First-principles data

Crystal	Symmetry	Case	Functional	Theoretical band gap [eV]
In2GaAl2P5	Cm	-3% biaxial strain in the (010) plane	DFT (PBE)	1.30
Mo2 S6 W1	Cm	under uniaxial strain of -0.75% in the [010] direction	HSE06@PBE	1.31
Pd4 Pt1	R-3m	+2% strain along the [0001] axis, no transverse cell relaxation	DFT (PBEsol)	0.00
Au3 Cu1 Sn4	P-3m1	under uniaxial strain of +2.4% in the [1-100] direction	WC	0.00